{"formula": "tetragonal Sn2LaKO6", "sg": "No. 123", "xc": "HSE06@PBE", "theoretical band gap E_g [eV]": 3.26}